Within rev-vdW-DF2, the band of the antisymmetric C-H stretch of CH3 bonded to Si (6 modes per cell) at the reacting site after the step O-H* + SiMe3(NMe2) → O-SiMe3* + HNMe2 on AlN(10$\bar{1}$0) with all Al on-top sites singly occupied by OH and all N on-top sites by H (simulation cell of 0.9 nm²) (remark: not checked against measurements; the product may have lower forms) is found to have an infrared intensity I$_{⊥}$ (per cell, field perpendicular to the surface plane) of 20 km/mol.
Within GGA-PBEsol, the band of the O-H stretch of weakly hydrogen-bonded OH bonded to Ga (one mode per cell) at the reacting site after the step O-H* + AlMe3 → O-AlMe2* + CH4 on amorphous InGaZnO$_{4}$ with 6.9 OH/nm² (simulation cell of 1.2 nm²) (remark: not checked against measurements; one small patch, and a learned potential made the glass; the product may have lower forms; rough, from few k-points) is found to have an I$_{IR}$ per cell (in-plane, x + y) of 280 km/mol.
The band of the Si-O stretch of OH bonded to Si (mixed with the motion of the slab's own bonds; bend of OH bonded to Si; 6 modes per cell) at the reacting site after the step O-SiMe3* + WF6 → O-WF5* + SiMe3F (earlier: SiMe3(NMe2) binds at O-H and loses NMe2 as HNMe2) on Q³ α-cristobalite SiO$_{2}$(101) surface (4.9 SiOH nm⁻²) (simulation cell of 1.6 nm²) was studied in rev-vdW-DF2 (remark: not checked against measurements; the product may have lower forms), where its infrared intensity I$_{⊥}$ (per cell, field perpendicular to the surface plane) equals 63 km/mol.
Within GGA-PBEsol, the band of the rock of CH3 bonded to Si (2 modes per cell) at the reacting site after the step SiH3CH3(g) → SiH3* + CH3* (at the two atoms of one dimer (bare Si and bare Si)) on otherwise H-covered Si(001)-2×1 (2.4 nm² cell) (remark: not checked against measurements; the product may have lower forms) is found to have an infrared intensity I$_{⊥}$ (per cell, field perpendicular to the surface plane) of 0.1 km/mol.
Within r2SCAN+rVV10, the band of the rock of CH3 bonded to Si (mixed with the antisymmetric Si-C stretch of CH3 bonded to Si; the 3rd highest in wavenumber of 3 such; 2 modes per cell) at the reacting site after the step O-H* + SiMe3(NMe2) → O-SiMe3* + HNMe2 on Ge(100)-(2×1) surface made up of H–Ge–Ge–OH dimers with all OH groups on one side of the row (simulation cell of 1.3 nm²) (remark: not checked against measurements; the product may have lower forms) is found to have an infrared intensity I$_{⊥}$ (per cell, field perpendicular to the surface plane) of 0.1 km/mol.
The band of the rock of CH2 bonded to C and S (mixed with the rock of CH3 bonded to C; one mode per cell) at the reacting site after the step EtSH → SEt* + H* (EtSH dissociates at a bond to H) on bare W(110) (1.1 nm² cell) was studied in GGA-PBEsol (remark: not checked against measurements; the product may have lower forms), where its infrared intensity I$_{⊥}$ (per cell, field perpendicular to the surface plane) equals 0.0 km/mol.
The band of the antisymmetric C-H stretch of CH2 bonded to two C (mixed with the symmetric C-H stretch of CH3 bonded to C; one mode per cell) at the reacting site after the step O-H* + Ru(EtCp)2 → O-Ru(EtCp)* + EtCpH on hydroxylated α-Al2O3(0001), with 15.3 bridging OH per nm² (1.4 nm² cell) was studied in GGA-PBEsol (remark: not checked against measurements; the product may have lower forms), where its infrared intensity I$_{⊥}$ (per cell, field perpendicular to the surface plane) equals 1.1 km/mol.
The band of the antisymmetric La-O stretch of O bonded to three La (one mode per cell) on fluorinated hexagonal La2O3(0001), with 15.0 F per nm² (simulation cell of 1.2 nm²) was studied in GGA-PBEsol (remark: not checked against measurements; one of several forms of this termination), where its infrared intensity I$_{⊥}$ (per cell, field perpendicular to the surface plane) equals 47 km/mol.